DFT results

## diamond cubic elemental silicon (space group Fd-3m), substitutional In impurity paired with a Fe interstitial defect, charge +1, spin 2, about Cs symmetry, nucleus: Si with 4 Si at 2.34 to 2.40 Å and 1 Fe at 2.84 Å, 2.84 Å from the atom with the most spin, mean of 2 alike
PBEsol on HSE06 geometries results
remark: another electronic state than HSE06's; not a gapped ground state in this method
net spin on the atom (in its Voronoi cell): 0.013 electrons

## 4H-SiC (space group P63mc), P on C's site next to a vacancy of C, 4H polytype, charge 0, spin 1/2, on the hexagonal site of C and the quasi-cubic site of C, about Cs symmetry, nucleus: Si with 4 C at 1.88 to 1.89 Å, 3.11 Å from the atom with the most spin, mean of 2 alike
r²SCAN on HSE06 geometries results
remark: this charge is never the stable one
net spin on the atom (in its Voronoi cell): 0.006 electrons